Calculated properties

orthorhombic AlAgO2, P_O center (3-fold site), 1/16 substitution by optPBE-vdW -> substitution energy E_sub 4.96 eV
Al4InYN6 [No. 8], Sc_Al center (site 1 of 2), 1/12 substitution by PET-OMAD-S (machine-learned potential) -> substitution energy E_sub -0.09 eV
Cu2CaO3 [No. 59], Bi_Cu center, 1/16 substitution by SOGGA (remark: doubtful: it includes the strain energy of another functional's geometry) -> substitution energy E_sub -0.05 eV
NbFeBa2O6 [No. 225], Ta_Nb center, 1/4 substitution by vdW-DF-C09 (remark: not the ground state; doubtful: it includes the strain energy of another functional's geometry) -> substitution energy E_sub -0.71 eV
BiSc8Sb5 [No. 82], Sn_Sb center (site 1 of 2), 1/10 substitution by r²SCAN -> substitution energy E_sub 0.63 eV
Nb3Ir [Pm-3n], Ge substituting for Nb, 1 in 24 by rev-vdW-DF2 (remark: doubtful: it includes the strain energy of another functional's geometry) -> substitution energy E_sub 0.48 eV
L12 Fe3Pt [Pm-3m], Cr substituting for Pt, 1 in 8 by r²SCAN (remark: doubtful) -> substitution energy E_sub 1.63 eV
AgPtNb6 [No. 200], Au_Pt center, 1/4 substitution by WC (remark: doubtful: it includes the strain energy of another functional's geometry) -> substitution energy E_sub 1.32 eV
Zr2Hf6N [No. 225], Pb_Hf center, 1/24 substitution by HSE (remark: doubtful) -> substitution energy E_sub 0.32 eV
Ba5Bi2O2 [P4/mmm], Sn substituting for Bi (12-fold site), 1 in 8 by r²SCAN (remark: doubtful) -> substitution energy E_sub 1.56 eV
Bi2Pd4Ba [No. 136], Sn_Bi center, 1/8 substitution by HSE -> substitution energy E_sub -0.29 eV
Pd4BaB [No. 62], Pt_Pd center (11-fold site), 1/16 substitution by HSE -> substitution energy E_sub -0.14 eV
GaAgLa4 [No. 124], Ca_La center, 1/16 substitution by HSE -> substitution energy E_sub 0.03 eV
alpha-PbO2-type SnO2, Pd_Sn center, 1/8 substitution by PET-OMat-S (machine-learned potential) -> substitution energy E_sub 4.25 eV
Zn5S2Te3 [No. 119], Ga_Zn center (next to 4 S), 1/15 substitution by SevenNet-l3i5 (machine-learned potential) -> substitution energy E_sub 0.53 eV
Ti2C [I41/amd], Sn substituting for Ti, 1 in 16 by r²SCAN+SOC (remark: doubtful: it includes the strain energy of another functional's geometry) -> substitution energy E_sub 2.59 eV
Zn2MgRb2Se4 [No. 12], Cu_Mg center, 1/4 substitution by HSE -> substitution energy E_sub 2.71 eV
Cu2Pt7 [No. 162], Au_Cu center, 1/6 substitution by HSE (remark: doubtful: it includes the strain energy of another functional's geometry) -> substitution energy E_sub 0.80 eV
Ga7Ir2Sc [No. 69], Al_Ga center (4-fold site), 1/21 substitution by vdW-DF2 (remark: doubtful: it includes the strain energy of another functional's geometry) -> substitution energy E_sub -0.58 eV
Ag2Cu2O3 [Fddd], P substituting for O (next to 4 Cu), 1 in 12 by SevenNet-l3i5 (machine-learned potential) -> substitution energy E_sub 2.14 eV
cubic Laves phase Co2Y, Lu_Y center, 1/8 substitution by SOGGA11 -> substitution energy E_sub -0.18 eV
Ga3Pd2RhMg3 [No. 189], In_Mg center, 1/9 substitution by PET-OMat-S (machine-learned potential) -> substitution energy E_sub 0.51 eV
SnPb2S2Se [No. 6], Br_S center (site 4 of 4), 1/8 substitution by r²SCAN -> substitution energy E_sub 0.36 eV
Cu8YMg3 [No. 8], Mn_Cu center (site 1 of 4), 1/24 substitution by r²SCAN -> substitution energy E_sub 0.47 eV
HfS3 [P21/m], Bi substituting for S (site 3 of 3), 1 in 24 by r²SCAN+D3(BJ)-ATM (remark: doubtful: it includes the strain energy of another functional's geometry) -> substitution energy E_sub 4.51 eV
Mg5Ni [P-62m], Ca substituting for Mg (next to 10 Mg and 2 Ni), 1 in 30 by PET-OMat-S (machine-learned potential) -> substitution energy E_sub 0.48 eV
VTaN [No. 156], Nb_Ta center, 1/9 substitution by r²SCAN+SOC -> substitution energy E_sub 0.03 eV
InRu3Sc4 [No. 123], Zr_Sc center, 1/16 substitution by vdW-DF-C09 (remark: doubtful: it includes the strain energy of another functional's geometry) -> substitution energy E_sub 0.00 eV
GaMo2C MAX phase, Pt_Mo center, 1/16 substitution by TM (remark: doubtful: it includes the strain energy of another functional's geometry) -> substitution energy E_sub 1.03 eV
orthorhombic Sb2S3, Pd_Sb center (5-fold site), 1/16 substitution by rVV10 -> substitution energy E_sub 1.14 eV
Al6In2AsSb7 [No. 156], Cd_In center (next to 3 As and 1 Sb), 1/6 substitution by r²SCAN -> substitution energy E_sub 0.70 eV
W2Nb2Ge3Si5 [No. 25], Bi_Ge center (site 2 of 3), 1/6 substitution by r²SCAN -> substitution energy E_sub 2.53 eV